Calculated properties

Nb3Sr2LiO10 (#5); r2SCAN+SOC; r2SCAN gap with SOC: 2.04 eV
Ga5Ni2Ca (#71); DFT-r2SCAN; C44: 47.6 GPa; C55: 44.0 GPa; C66: 58.6 GPa
La2ZnP4 (P-4m2); DFT-r2SCAN; plasma frequency ω_p: 4.41 eV; rms Fermi velocity ⟨v_F²⟩^(1/2): 8.70 ×10⁵ m/s; ρ_0λ product: 26.4 ×10⁻¹⁶ Ω m²; lowest free-carrier plasma energy: 0.56 eV; highest plasma frequency ω_p in any direction: 5.38 eV; resistivity × MFP along the best axis: 17.7 ×10⁻¹⁶ Ω m²
Ga5Ir6Ni (#71); DFT-r2SCAN; compression modulus: 250 GPa
Sn3GaIr2Ba2 (#8); DFT-r2SCAN; DOS at the Fermi level (SOC included): 0.57 per eV per atom
Ga2AuPd8 (#71); DFT-r2SCAN; reflectivity at 450 nm: 57 %; reflectivity at 550 nm: 61 %; reflectivity at 633 nm: 64 %; reflectivity at 650 nm: 64 %
RbSi (#218); DFT-r2SCAN; compression modulus: 16 GPa
AuAg4Li4 (#139); DFT-r2SCAN; reflectivity at 450 nm: 79 %; reflectivity at 550 nm: 84 %; reflectivity at 633 nm: 86 %; reflectivity at 650 nm: 86 %
Zn6CuPd5 (#65); DFT-r2SCAN; plasma frequency ω_p: 6.95 eV; rms Fermi velocity ⟨v_F²⟩^(1/2): 10.8 ×10⁵ m/s; ρ_0λ product: 11.5 ×10⁻¹⁶ Ω m²; lowest free-carrier plasma energy: 6.04 eV; highest plasma frequency ω_p in any direction: 8.46 eV; resistivity × MFP along the best axis: 8.23 ×10⁻¹⁶ Ω m²
Sn3Pt4LaBa2 (#115); DFT-r2SCAN; formation energy: -0.93 eV/atom
VBaAs2O8 (#14); r2SCAN+U; compression modulus: 49 GPa
Al3MgCa4 (#57); DFT-r2SCAN; N(E_F): 0.36 per eV per atom